Task: estimate the AM05 result for the neutral point defect V_Ga in InAlGaN3 in P3m1 (24-atom supercell) (remark: doubtful: the moment doesn't fit the electron count, so bands are partly filled on this k-mesh).
Answer: net spin magnetisation per cell 1.279 μ_B and largest on-site spin moment 0.149 μ_B

Q: What does DFT-PBE give for the point defect As_Te (10-fold site) in K5Te3 in P-1 (substitution level 1/12)?
A: The lattice parameter a is 6.588 Å, the lattice parameter b is 10.35 Å, the cell length c is 10.20 Å, the avg. dopant–NN distance (10 neighbors) is 3.794 Å and the change in average atomic volume is -0.344 %.

Task: estimate the DFT-PBEsol result for an ultrathin sheet of Ge2Al2S5 in P-3m1 (1-layer-thick film) (remark: doubtful: it includes the strain energy of another functional's geometry).
Answer: heat of formation -0.67 eV/atom

Q: What does DFT-PBEsol give for VTiSiGe in Pmm2 (remark: doubtful: it includes the strain energy of another functional's geometry)?
A: The heat of formation is -0.42 eV/atom.

Task: estimate the DFT-PBE result for a (100) surface slab of ZnSrPF (ca. 8 Å thick, outermost zinc exchanged for nickel).
Answer: average distance from each atom to its closest neighbor 2.330 Å, geometric thickness (center to center of the outermost atoms) 6.641 Å and substituent–host NN distance in the slab 2.180 Å

Task: estimate the DFT-PBEsol result for the (010) surface of Co2PAs in Pmn21 (10.4 Å film).
Answer: work function 4.84 eV

Q: What does DFT-PBE give for WHfTe8 in P422?
A: The density of states within about 0.2 eV of the Fermi energy is 0.308 states/eV per atom, the VRH shear modulus G is 20.96 GPa, the aggregate Young's modulus Y (VRH) is 51.92 GPa, the c11 is 76.13 GPa, the c12 is 14.96 GPa and the c13 is 8.79 GPa.

Q: What does DFT (LDA) give for a neutral Ga vacancy in Nb2GaC in P63/mmc (32-atom cell)?
A: The average outward displacement of the defect's nearest neighbors is -0.015 Å and the maximum host-atom displacement is 0.078 Å.

Task: estimate the HSE06@PBE result for a (100)-oriented surface of Zn6SeTe5 in C2 (19.1-Å-thick slab).
Answer: calculated smallest direct gap 2.317 eV

Q: What does LAK give for a (11-20)-oriented surface of ordered In0.5Ga0.5As0.5Sb0.5 in R3m (8.8-Å-thick slab) (remark: doubtful: it includes the strain energy of another functional's geometry)?
A: The specific surface energy is 0.54 J/m2.

Task: estimate the MACE-MPA-0 (machine-learned potential) result for ordered Mg0.5Cd0.25Zn0.25O in P4mm.
Answer: bulk modulus K 120 GPa

Task: estimate the DFT-r2SCAN result for a (110)-oriented surface of chalcopyrite MgSiAs2 (8.4-Å-thick slab).
Answer: conduction band minimum below the vacuum level 4.33 eV